We ran LDA on Rb2LiTlI4 [No. 10] and found that its calculated band gap is 2.8 eV. We ran HSE06 on La2W2O9 [P-1] and found that its calculated band gap is 4.5 eV. We ran r2SCAN on Nb3Mo5 [No. 38] and found that its calculated band gap is 0.0 eV. When MgBe2ZnS4 [No. 111] is calculated with evGW0@r2SCAN, the calculated band gap is 4.9 eV. We ran PBE0-1/3 on MgV2O6 [No. 12] (-1.2% uniaxial strain along [100]) (remark: doubtful: a label or description may not fit the structure that was computed) and found that its calculated band gap is 5.7 eV. In the lab, CdAs2 (I4122) shows a band gap of 1.0 eV (tetragonal). When CdAs2 [No. 98] is calculated with B1WC, the calculated band gap is 1.0 eV. We ran vdW-DF on LaAu4In [No. 216] and found that its calculated band gap is 0.0 eV. We ran LDA on Tl2SbBi [No. 122] and found that its calculated band gap is 0.0 eV. When Ba2SrCaO8 [No. 71] is calculated with HSE06, the calculated band gap is 4.3 eV. We ran DD-r2SCANH on Mg2SnS3O [No. 8] and found that its calculated band gap is 2.0 eV. When BaAgSnSb [No. 63] (on the lattice of BaCuSnSb) is calculated with HSE06, the calculated band gap is 0.0 eV. When SrAgZn [No. 44] is calculated with PBEsol, the calculated band gap is 0.0 eV. When Ta3NbRu4 [No. 44] is calculated with PBEsol, the calculated band gap is 0.0 eV. We ran r2SCAN0 on CdZnS2 [No. 160] and found that its calculated band gap is 3.4 eV. When CeRuAsO [P4/nmm] is calculated with HSE06, the calculated band gap is 0.0 eV. As measured, unstrained SnO2 (rutile, P42/mnm) has a band gap of 3.59 eV (direct forbidden). When rutile SnO2 [No. 136] (+3.6% biaxial strain in the (110) plane, other dimensions held) is calculated with LDA, the calculated band gap is 0.2 eV. We ran r2SCAN+D4 on InAl4P5 [No. 160] (-0.5% biaxial strain in the (0001) plane) and found that its calculated band gap is 1.4 eV. We ran r2SCAN on Mg2Zn3CdS2Se4 [P1] and found that its calculated band gap is 2.4 eV. When CdZn3Ge2O8 [No. 166] is calculated with HISS, the calculated band gap is 4.0 eV. Experiment gives unstrained MgCl2 (R-3m) a band gap of 9.2 eV. When CdCl2-type MgCl2 (+5.4% shear strain between [1-100] and [11-20]) is calculated with r2SCAN+D3(BJ), the calculated band gap is 6.4 eV. When Ta3Au2 [No. 139] is calculated with HSE12, the calculated band gap is 0.0 eV. We ran HSE06 on LiCuGa2SeS3 [No. 1] and found that its calculated band gap is 2.7 eV. We ran HSE06 on SrCaAuCu [Amm2] and found that its calculated band gap is 0.0 eV. When PbInN [No. 129] is calculated with TM, the calculated band gap is 0.0 eV.